[r2SCAN+rVV10 on rescaled rev-vdW-DF2 geometries] subsurface O interstitial at the Si-terminated PtSi(011) surface, lattice axes b < a < c, O coverage 5.1 nm⁻² (4 atoms per cell), most weakly bound adatom in its most stable site between 2.37 and 4.73 Å deep, other adatoms remaining on the surface (remark: the same calculation in rev-vdW-DF2 missed its lab check on pure metals; the layer reconstructs the surface, and other reconstructions may be lower; a host atom moved far off its site): energy relative to O on the surface = 3.10 eV